Within r²SCAN+rVV10 with PBEsol's Born charges and ε∞, a SrTiO3/SrZrO3 superlattice (perovskite structure, (110) orientation) (layering 1/3 (cation planes), stress-free, SG P21, pseudocubic frame with a ≤ b, single-domain, 0 K, clamped lattice) (remark: not checked against measurements; the cell is polar, so this may be a frozen ferroelectric's response; omits the quantum motion that keeps real SrTiO3 non-polar) is found to have a directionally averaged static relative permittivity εr of 38.1, a static permittivity ε⊥ perpendicular to the layers of 44.5, an εs along a of 41.8, a static permittivity εb of 41.8 and a static permittivity εc of 30.7.
Within LDA, P21/c ZrO2 with 12.5% of the cations replaced by Sc, charge-balanced by O vacancies at 3.12% site concentration (epitaxially strained to the (001) plane of the polar phase at -2% biaxial strain, in its own lowest-energy orientation, single Zr28Sc4O62 SQS) (remark: not checked against measurements) is found to have a mean static k value at fixed strain of 17.8, a static permittivity normal to the film at fixed strain, with its long axis along the film's normal and its twofold axis in the film's plane of 15.8, an average high-frequency dielectric constant ε∞ of 5.20, a lowest principal static κ at fixed strain of 15.6, a second-largest principal static permittivity at constant strain of 18.4 and a largest principal static dielectric constant at fixed strain of 19.3.
Within LDA, a periodic anatase TiO2/HfO2 (100) heterostructure (2 and 1 cation planes in turn, stress-free, space group C2/m, the ideal anatase cell's axes, single domain at 0 K and fixed strain) (remark: the same calculation in r2SCAN+rVV10 missed its lab check; functionals give different space groups) is found to have a directionally averaged static relative permittivity εr of 42.9, a static permittivity ε⊥ perpendicular to the layers of 41.2, an εs along a of 41.2, a static permittivity εb of 63.7 and a static permittivity εc of 23.7.
monoclinic (P21/c) Hf0.5Zr0.5O2 with Ga on 3.12% and Sc on 3.12% of cation sites and compensating vacancies on 1.56% of O sites (zero pressure, one Hf15Zr15GaScO63 SQS) was studied in r2SCAN, where its mean static k value at fixed strain equals 19.1, its lowest principal static κ at fixed strain equals 16.3, its second-largest principal static permittivity at constant strain equals 19.9 and its largest principal static dielectric constant at fixed strain equals 21.0.
Within PBEsol, Ti-doped monoclinic Hf0.5Zr0.5O2 (P21/c) with 12.5% of cation sites substituted (epitaxially strained to the (111) plane of the polar phase at -2% biaxial strain, in its own lowest-energy orientation, single Hf14Zr14Ti4O64 SQS) (remark: not checked against measurements; the monoclinic phase is strongly distorted) is found to have a mean static k value at fixed strain of 36.6, a clamped out-of-plane static permittivity, long axis ≈55° and twofold axis ≈55° from the film normal, normal within its acute angle of 39.9, an average high-frequency dielectric constant ε∞ of 5.36, a lowest principal static κ at fixed strain of 17.3, a second-largest principal static permittivity at constant strain of 27.1 and a largest principal static dielectric constant at fixed strain of 65.3.
perovskite BaZrO3 with 1 Mg for Zr and 2 Nb for Zr in 8 formula units (lowest arrangement found, stress-free, space group P4/m, pseudocubic axes a ≤ b ≤ c, single domain at 0 K and fixed strain) was studied in PBEsol (remark: the same calculation in r2SCAN+rVV10 missed its lab check), where its directionally averaged static relative permittivity εr equals 70.5, its εs along a equals 70.1, its static permittivity εb equals 70.1 and its static permittivity εc equals 71.4.
Within LDA, monoclinic (P21/c) Hf0.5Zr0.5O2 with Sr on 6.25% of the cation sites and Ta on 12.5% of the cation sites (stress-free, one quasi-random Hf13Zr13Ta4Sr2O64 cell) is found to have a mean static k value at fixed strain of 19.5, a lowest principal static κ at fixed strain of 15.6, a second-largest principal static permittivity at constant strain of 20.5 and a largest principal static dielectric constant at fixed strain of 22.3.
Within PBEsol, Pca21-phase Hf0.5Zr0.5O2 doped with 6.25% Gd and 3.12% Si (cation-site basis) and containing 1.56% compensating O vacancies (O-site basis) (zero pressure, one Zr15Hf14Gd2SiO63 SQS) is found to have a mean static k value at fixed strain of 25.8, a long-axis (a) static dielectric constant, strain-clamped of 21.7, a clamped static relative permittivity along b of 27.4 and a static dielectric tensor component ε33 at fixed strain, with 3 along the polar axis c of 28.1.
Within PBEsol, (Y, Mo) co-doped rutile TiO2 with 2 Y and 1 Mo on Ti sites in 16 formula units (lowest-energy arrangement identified, unstressed, P1, a ≤ b in the ideal rutile setting, single-domain constant-strain response at 0 K) (remark: the same calculation in r2SCAN+rVV10 missed its lab check; the rutile cell is partly reconstructed; the rutile cell can't hold a distortion that may lower it; the cell is polar, so this may be a frozen ferroelectric's response; undoped rutile TiO2 comes out much too soft) is found to have a directionally averaged static relative permittivity εr of 153, an εs along a of 132, a static permittivity εb of 127 and a static permittivity εc of 200.
La-Ta co-doped m-Hf0.5Zr0.5O2 (P21/c), 6.25 cat% La and 6.25 cat% Ta (epitaxially strained to the (001) plane of the polar phase at +2% biaxial strain, in its own lowest-energy orientation, single Hf14Zr14La2Ta2O64 SQS) was studied in LDA (remark: not checked against measurements), where its mean static k value at fixed strain equals 20.0, its static permittivity normal to the film at fixed strain, with its long axis in the film's plane and its twofold axis in the film's plane equals 23.1, its average high-frequency dielectric constant ε∞ equals 5.16, its lowest principal static κ at fixed strain equals 16.5, its second-largest principal static permittivity at constant strain equals 20.1 and its largest principal static dielectric constant at fixed strain equals 23.3.
Within HSE06, yttrium and hydrogen co-doped monoclinic ZrO2 (P21/c) with cation-site and anion-site dopant fractions of 6.25% and 3.12% respectively (zero pressure, one Zr30Y2O62H2 SQS) is found to have a mean static k value at fixed strain of 18.8, a lowest principal static κ at fixed strain of 16.0, a second-largest principal static permittivity at constant strain of 19.5 and a largest principal static dielectric constant at fixed strain of 20.8.
Within HSE06, P42/nmc tetragonal HfO2 containing 3.12% magnesium and 6.25% niobium on the metal sites (zero pressure, one Hf29Nb2MgO64 SQS) (remark: the same calculation in r2SCAN+rVV10 missed its lab check; the tetragonal cell is distorted, and is tetragonal only on average; the cell is held, and may deform if free; functionals disagree widely) is found to have a mean static k value at fixed strain of 26.6, a lowest principal static κ at fixed strain of 16.4, a second-largest principal static permittivity at constant strain of 29.3 and a largest principal static dielectric constant at fixed strain of 33.9.